{"formula": "Cd₄HgZnS₆", "sg": "#8", "xc": "LDA", "directional harmonic mean hole mass ⟨1/m_h*⟩⁻¹ [mₑ]": 0.193}
{"formula": "Cd₂SSe", "sg": "#156", "xc": "LDA", "directional harmonic mean hole mass ⟨1/m_h*⟩⁻¹ [mₑ]": 0.177}
{"formula": "Cu₂GaAlSe₄", "sg": "#82", "case": "-1.5% uniaxial deformation along [001], cell otherwise fixed", "xc": "PBE", "directional harmonic mean hole mass ⟨1/m_h*⟩⁻¹ [mₑ]": 0.202}
{"formula": "InScO₃", "sg": "#12", "xc": "PBEsol", "directional harmonic mean hole mass ⟨1/m_h*⟩⁻¹ [mₑ]": 2.721}
{"formula": "Mo2SeTe3", "sg": "P3m1", "xc": "PBE+D3(BJ)", "directional harmonic mean hole mass ⟨1/m_h*⟩⁻¹ [mₑ]": 1.716}
{"formula": "GeSnO₄", "sg": "#187", "xc": "r2SCAN", "remark": "doubtful", "directional harmonic mean hole mass ⟨1/m_h*⟩⁻¹ [mₑ]": 5.023}
{"formula": "HfZrS4", "case": "sheet, +2.4% uniaxial strain along a shortest lattice vector", "xc": "PBE", "directional harmonic mean hole mass ⟨1/m_h*⟩⁻¹ [mₑ]": 0.249, "elastic strain energy [meV atom⁻¹]": 5.071, "uniaxial membrane stress (negative in compression) [N/m]": 1.712}
{"formula": "Li₂VNbO₆", "sg": "#38", "case": "lattice fixed to that of Li₂TaNbO₆", "xc": "PBE", "remark": "doubtful", "directional harmonic mean hole mass ⟨1/m_h*⟩⁻¹ [mₑ]": 3.457}